Simulation summary

| Crystal | Symmetry | System | Method | Result |
|---|---|---|---|---|
| N₂H₃I₃ | P2₁/m | neutral I vacancy (site 2 of 3), 32 atoms per supercell | HSE06+D3 | calculated largest spacing between adjacent energy levels near the Fermi level 1.357 eV; calculated gap between the highest occupied and lowest unoccupied levels 1.357 eV; total spin magnetic moment of the cell 1 μB; largest atomic spin magnetic moment 0.522 μB |
| Ba₃SrPo₄ | Pm3̄m | - | HSE06 hybrid DFT | B_0 28 GPa |
| Ba₂Mn₂Rh₂As₃P | C2 | - | DFT (PBEsol) | average DOS within approximately ±0.4 eV of the Fermi level 0.689 states/eV per atom; energy of mixing ΔE_mix (reference states: BaMnRhP₂ and BaMnRhAs₂, both in space group I4̄m2) 9.589 meV per atom |
| MgTaNi₂ | P4/mmm | (110) facet, 4.3 Å thick layer | r2SCAN meta-GGA | average DOS within approximately ±0.2 eV of the Fermi level 0.744 states/eV per atom |